Calculated properties

HSE06 gives a single aluminum vacancy near the interface of fully strained Al₀.₂₅Ga₀.₇₅N on (0001)-oriented GaN (Ga-polar (0001) GaN/Al₀.₂₅Ga₀.₇₅N interface 1, 1.6 Å into the Al₀.₂₅Ga₀.₇₅N, site with 4 N bonds) (remark: one site in one model; the defect moves or rebonds away from this site; this method missed its lab check; includes rebonding) an optical (vertical) defect level for charge +4 → +3, referenced to the valence band edge of GaN of 0.78 eV, a Franck-Condon shift in the final state of the +4 → +3 charge transition of 0.75 eV and a ΔQ (+4/+3) of 15.3 amu^½ Å.